First-principles data

bare Ru(0001) versus amorphous Si3N4 with 4.3 NH2 and 4.3 NH per nm², initial uptake of tris(acetylacetonato)rhodium with no inhibitor, precursor at 10 Pa by transition-state theory on optB88-vdW//r2SCAN+rVV10 (no better than guessing on published processes) (remark: r2SCAN+rVV10 missed its lab check on sticking probabilities; first steps on ideal surfaces, not a film's selectivity; one patch of a glass that a learned potential made; the slab has a lower form; this approach missed its lab check on selectivity; uptake on Ru(0001) may be too high; uptake on Si3N4 may be too low) -> log10 of the relative uptake rate on Ru(0001) versus Si3N4 at 150 °C 11.8, log10 of the relative uptake rate on Ru(0001) versus Si3N4 at 250 °C 10.7, log10 of the relative uptake rate on Ru(0001) versus Si3N4 at 350 °C 10.1